Computed values

Formula	Symmetry	Case	Functional	Result
tetragonal tantalum arsenide (TaAs)	I4_1md	+1.5% uniaxial strain along [001]	SOGGA11	E(ε) − E(0) 2.090 meV atom⁻¹; uniaxial stress (tension positive) 2.533 GPa
orthorhombic La4Pt4SbP3	Imm2	-	MACE-MPA-0 (machine-learned potential)	V/N 22.4 Å^3/atom
ZrNb3C4	Pmmm	-	AM05	V/N 11.3 Å^3/atom
cubic TaPtCuZn	F-43m	-	PET-OMAD-S (machine-learned potential)	formation energy per atom -0.30 eV per atom
orthorhombic AgCNS	Pnnm	-	MACE-MPA-0 (machine-learned potential)	lowest Γ-point phonon frequency excluding acoustic modes (imaginary reported as negative) 18.98 cm^-1
rhombohedral RaCaSe2	R-3m	on the lattice of RaPbSe2	r2SCAN meta-GGA	mean NN distance 3.194 Å; mean distance between the calcium site and the 6 closest atoms 3.125 Å
CsPdBr3	C2/m	+4.5% biaxial strain in the (100) plane	r2SCAN meta-GGA	lowest Γ-point phonon frequency excluding acoustic modes (imaginary reported as negative) 15.82 cm^-1; one-third of the trace of the high-frequency dielectric tensor 3.346; directionally averaged long-wavelength refractive index 1.829
orthorhombic Ba2HfZrAu4Ga4	Imm2	-	DFT (PBEsol)	formation energy per atom -0.65 eV per atom
rhombohedral Lu2RuNi3	R-3m	-1.2% biaxial strain in the (10-10) plane	WC	DOS within ~0.2 eV of EF 0.913 states/eV per atom; E(ε) − E(0) 2.976 meV atom⁻¹; average in-plane stress (σxx + σyy)/2 (tensile > 0) -3.054 GPa
CoPdCu2N	P4/mmm	-	AM05	spin polarisation of the electronic states near the Fermi level -58.61 %; largest local magnetic moment (spin contribution) 1.220 μB
orthorhombic Cu2MgSiS2Te2	Fmm2	-	r2SCAN meta-GGA	V/N 22.7 Å^3/atom
Ta2Nb3CN4	P3m1	-	r²SCAN+D3(BJ)	calculated VBM–CBM gap 0.00 eV